t-BaSnF₄ ((001)-plane biaxial strain: -0.8%) was studied in PBE+D3(BJ) (remark: doubtful), where its direction-averaged hole mass m_h (harmonic mean) equals 2.124 m_0.
HgZnSeTe (R3m) was studied in PBEsol+D3(BJ), where its computed bandgap equals 0.00 eV.
lead zirconium tin oxide (Pb₂ZrSnO₆) (I4/m) was studied in PBE, where its direction-averaged hole mass m_h (harmonic mean) equals 0.884 m_0.
Within PBE, the Sc-Ga-Bi compound Sc₂GaBi₃ (P-6m2) ((11-20)-plane biaxial strain: -1.5%) is found to have a V/N of 28.7 Å³ per atom.
tungsten molybdenum nitride (WMo₃N₄) (C2/m) was studied in PET-OMAD-S (machine-learned potential), where its G_VRH equals 200.4 GPa and its isotropic Young's modulus in the Voigt–Reuss–Hill (VRH) scheme equals 504.4 GPa.
Within PET-MAD-S 1.6 (machine-learned potential), BaPd2PSb (P4mm) is found to have a V/N of 23.5 Å³ per atom.
Within HSE06@PBE, GeSi₉ (I-4) (cell parameters taken from SnSi₉) is found to have a computed bandgap of 1.22 eV.
Within PBE+D3(BJ), AlBN₂ (Amm2) (under 4 GPa pressure) is found to have a V/N of 9.9 Å³ per atom.
Within r2SCAN, hafnium tungsten molybdenum nitride (Hf₂WMo₃N₆) (P3m1) (under 4.5 GPa pressure) is found to have a V/N of 10.5 Å³ per atom.
the W-Pt compound W₄Pt₃ (I4mm) was studied in vdW-DF-cx (remark: doubtful: it includes the strain energy of another functional's geometry), where its enthalpy of formation equals -0.09 eV per atom.
scandium aluminum nitride (ScAlN₂) (Pna2₁) was studied in LDA, where its electron effective mass m* equals 1.32 m_0.
calcium zinc oxide (CaZnO₂) (P-4m2) was studied in PBEsol, where its electron effective mass m* equals 0.27 m_0.